Calculations on a surface Si atom (bonded to 4 Ni and Si, and to S of the adsorbate; level with the adsorbate-free surface's top heavy atom) beside intact adsorbed thiophene on pristine NiSi(010) in the Pnma setting with b as the smallest lattice parameter (surface concentration Γ = 0.89 nm⁻²) with r2SCAN+rVV10 (remark: the thin slab distorts; the surface is metastable, as it has a lower form) yield a shortest Si–Ni bond length of 2.26 Å, a largest bonded Si–Ni distance of 2.40 Å, a d(Si–Si) of 2.46 Å and a bond length between surface Si and adsorbate S of 2.47 Å.